compound, symmetry, case, theory, remark, result
CH2CH(a) → CH2C(a) + H(a) on the W(110) facet, -, -, r²SCAN+rVV10//rev-vdW-DF2, the same calculation in rev-vdW-DF2 missed its lab check, activation barrier from the adsorbed reactant 0.78 eV
cubic C, Fd-3m, "(111) coherent twin boundary, εxx = εyy = +2%, with x and y in the plane", PBEsol on r²SCAN geometries, not checked against measurements, fault energy 157 mJ/m²
cubic Dy2O3, Ia-3, interstitial N, r²SCAN, -, Bader charge of the N atom (defect charge +3) 0.41 e; Bader charge of the N atom (defect charge +2) 0.08 e; Bader charge of the N atom (defect charge 0) -0.70 e; Bader charge of the N atom (defect charge -1) -1.11 e
α-quartz SiO2, P3221, "Sn on Si's site next to interstitial O, charge +1, spin 1/2, about C1 symmetry, nucleus: Si with 4 O at 1.58 to 1.74 Å, 2.32 Å from the atom with the most spin", HSE06, the isotropic part lacks core polarization, isotropic ²⁹Si hyperfine coupling a 11.5 MHz; axial ²⁹Si hyperfine coupling b (A∥ = a + 2b) -0.74 MHz
amorphous In-Ga-Zn oxide (In:Ga:Zn = 1:3:6), -, "O atom (neighbours Ga at 1.90 Å (which has 4 O), Zn at 1.96 Å (3 O), Zn at 2.03 Å (5 O), Zn at 2.07 Å (3 O); 2.93 Å from the defect) at an O vacancy (charge 0; the missing O was bonded to 1 Ga and 3 Zn; nearest metals Ga at 1.6 Å, Zn at 1.6 Å, Zn at 1.9 Å, Zn at 2.5 Å and Zn at 3.3 Å)", r²SCAN with half a core hole, such values missed their lab check; a learned potential made the glass, shift of the onset of the O K-edge absorption (relative to the same atom without the defect) -0.44 eV; shift of the centroid of the O K-edge absorption (relative to the same atom without the defect) -0.04 eV
one In interstitial in carbon-doped oxide (SiCOH) with a methyl-to-Si ratio of 1/3, -, Fermi level in the centre of the gap, r²SCAN, not checked against measurements; the glass is a bond-switching model, most stable charge state 1 e
polar o-ZrO2 co-doped on the cation sublattice with Gd (3.12%) and Nb (3.12%), -, "zero stress, single Zr30GdNbO64 SQS, single domain, axis 1 ∥ long axis, axis 3 ∥ P (fluorite reference)", r²SCAN, not checked against measurements, piezoelectric constant e33 -1.58 C/m²; piezoelectric constant e31 -2.19 C/m²; piezoelectric constant e32 -1.98 C/m²; piezoelectric constant e15 -0.33 C/m²; piezoelectric constant e24 0.78 C/m²
subsurface fluorine occupying an interstitial position in Al-terminated theta-CuAl2(001), -, "5.5 F/nm² adlayer (4 per cell), weakest-bound atom placed in its most stable position 2.15 to 5 Å beneath the surface, all others adsorbed", RPBE on rescaled rev-vdW-DF2 geometries, the same calculation in rev-vdW-DF2 missed its lab check on pure metals, energy relative to F on the surface 1.68 eV
zincblende SiGe, F-43m, "Y replacing Si, ordered alloy, total magnetic moment 1 μB for q = 0 and 0 μB for q = -1", HISS, such values missed their lab check, "relaxation energy (charge 0, from the geometry of charge -1) 0.21 eV; Huang Rhys factor (charge 0, from the geometry of charge -1) 27; effective phonon energy (charge 0, along the 0/-1 configuration coordinate) 8 meV; relaxation energy (charge -1, from the geometry of charge 0) 0.12 eV; Huang Rhys factor (charge -1, from the geometry of charge 0) 11; effective phonon energy (charge -1, along the 0/-1 configuration coordinate) 10 meV"
amorphous InGaZnO4 of low density (4.75 g/cm³), -, "O atom (bonded to 2 In, 1 Ga and 1 Zn; 2.79 Å from the defect) at an O vacancy holding one H (charge +1; as H on metal; the missing O was bonded to 2 In, 1 Ga and 1 Zn; nearest metals Ga at 2.0 Å, In at 2.0 Å, In at 2.5 Å, Zn at 2.8 Å and Zn at 3.5 Å)", r²SCAN, "such values missed their lab check; a learned potential made the glass; the sign means little, as η is near 1", quadrupole coupling C_Q of ¹⁷O 3.46 MHz; field-gradient asymmetry η 0.95
single chromium adatom on suspended monolayer MoSe2 (1H polytype) without defects, -, -, rev-vdW-DF2 on r²SCAN+rVV10 geometries, not checked against measurements; assumes that the spin changes freely, barrier to pass through the sheet from where it lands 1.15 eV
FeSi-type RuSi, P213, Br on Si's site, r²SCAN, -, "distance from the Br atom to its nearest neighbour, Ru (charge +1) 2.39 Å; displacement of the Br atom from the lattice site (charge +1) 0.09 Å; distance from the Br atom to its nearest neighbour, Ru (charge 0) 2.39 Å; displacement of the Br atom from the lattice site (charge 0) 0.12 Å"
dissociation step *Mo(OH)Cl4 → *MoCl4 + *OH on the (111) facet of Mo, -, -, RPBE//rev-vdW-DF2, "the path may rise further; only an estimate, as no saddle converged; further bonds break past the saddle", activation barrier from the adsorbed reactant 0.01 eV
gas-phase DEA reaction CH3CCl3 + e⁻ → CH3CCl2 + Cl⁻, -, "parent molecule: 1,1,1-trichloroethane", PBE0-D3(BJ)//ωB97X-D3(BJ), not checked against measurements, thermochemical threshold energy at 0 K -0.52 eV
CaCuBi, P63/mmc, r2SCAN structure, LAK, "without dispersion, so weakly bound layers or chains may lie too far apart; its Fermi surface is small, so slight doping could change this greatly; it has a gap, or nearly one, in some functional, so may be no metal", "product ρλ of resistivity and mean free path (constant mean free path, along a) 488 ×10⁻¹⁶ Ω m²; product ρλ of resistivity and mean free path (constant mean free path, along c) 1750 ×10⁻¹⁶ Ω m²; product ρλ of resistivity and mean free path (constant mean free path, from the conductivity's mean over directions) 643 ×10⁻¹⁶ Ω m²"
alpha-SnO, -, interstitial Ta, r²SCAN+rVV10 with HSE06 band edges, a lower state may be missing; a charge may not be stable; this method missed its lab check, highest stable charge 2 e
elementary step NH2* → NH* + H* on NH-precovered Ru(0001) (9.8 NH/nm²), -, surface cell area 1.02 nm², harmonic transition-state theory on r²SCAN+rVV10//rev-vdW-DF2, "the same calculation in rev-vdW-DF2 missed its lab check on clean surfaces' barriers; the barrier may be too high, as the path starts above the reactants' lowest state", "log10 of the backward rate constant in s⁻¹ (300 °C, per site at unit coverages) 3.4"
CH2OH on CH2CHCH2/Rh(111) at a precoverage of 3.0 CH2CHCH2/nm², -, surface cell area 1.01 nm², optB88-vdW//rev-vdW-DF2, the same calculation in rev-vdW-DF2 missed its lab check on clean surfaces, "formation energy (against CH4(g), H2O(g) and H2(g)) 1.09 eV; change in adsorption energy from the clean surface (positive if weaker) 0.21 eV"
transition state for the gas-phase silylation reaction Al(CH3)2Cl + Si2H6 → Al(SiH3)(CH3)2 + SiH3Cl, -, singlet-state reaction, ωB97X-D3(BJ), -, magnitude of the imaginary frequency 289 cm-1; Al-Si distance (additional bond between the two reactants) 2.82 Å; Al-Si Mayer bond order (additional bond between the two reactants) 0.20; total Hirshfeld charge on the first reactant's atoms -0.02 e
cubic BAs, F-43m, "W replacing B, under the most favourable growth conditions for the dopant, Δμ_W = -0.61 eV and Δμ_B = -0.24 eV relative to the elemental phases", r²SCAN with HSE06 band edges, not checked against measurements, formation energy with Fermi level at valence band top (charge +1) 5.38 eV; formation energy with Fermi level at valence band top (charge 0) 5.99 eV; formation energy with Fermi level at valence band top (charge -1) 7.11 eV; formation energy with Fermi level at valence band top (charge -2) 8.93 eV; formation energy with Fermi level in mid gap 5.99 eV
polar o-phase of Hf0.5Zr0.5O2 (Pca2₁), -, "(101) film, εxx = εyy = +1%, single SQS cell (Hf16Zr16O64)", r²SCAN+rVV10, -, mean Born effective charge of Hf 5.25 e; mean Born effective charge of Zr 5.34 e; mean Born effective charge of O -2.65 e
bare TiN(100), -, "reaction MoOCl4 → MoOCl3* + Cl* at a full inhibitor layer of aniline (bound by aniline → C6H6N* + ½ H2; 4.5 per nm²), less one molecule per cell,, 1.78 nm² cell, gas at 10 Pa", transition-state theory on r²SCAN+rVV10, not checked against measurements; with estimated vibrations, "Arrhenius activation energy of the reaction from the adsorbed state (400 °C) 0.62 eV; log10 of the prefactor of the reaction from the adsorbed state in s⁻¹ (400 °C) 13.2; log10 of the rate constant of the reaction from the adsorbed state in s⁻¹ (400 °C) 8.6; log10 of the reverse rate constant in s⁻¹ (400 °C) 12.1; log10 of the forward rate per site in s⁻¹, ignoring the reverse reaction (400 °C) 4.1"
"amorphous Si3N4 film surface with NH2 and NH site densities of 4.3 and 4.3 nm⁻², respectively", -, "reaction N-H* + MoO2(acac)2 → N-MoO2(acac)* + Hacac (MoO2(acac)2 = bis(acetylacetonato)dioxomolybdenum), 10 Pa gas pressure, 2.33 nm² cell", transition-state theory on HSE06-D3(BJ)//r²SCAN+rVV10, r2SCAN+rVV10 missed its lab check on sticking probabilities; a lower path may exist; its edge-sharing tetrahedra may be unusually reactive; one patch of a glass that a learned potential made; the slab has a lower form, "log10 of the net rate per site in s⁻¹, ignoring competing reactions (150 °C) 4.1; log10 of the net rate per site in s⁻¹, ignoring competing reactions (250 °C) 3.7; log10 of the net rate per site in s⁻¹, ignoring competing reactions (350 °C) 2.8; log10 of the net rate per site in s⁻¹, ignoring competing reactions (450 °C) 2.0"
orthorhombic CaSi, Cmcm, interstitial N, r²SCAN, not checked against measurements, "formation energy relative to that of N's most stable site (extreme Ca-rich limit, where a native defect costs no energy) 0.00 eV; formation energy relative to that of N's most stable site (extreme Si-rich limit, where a native defect costs no energy) 0.00 eV; formation energy relative to that of N's most stable site (chemical potentials midway between their two extremes) 0.00 eV"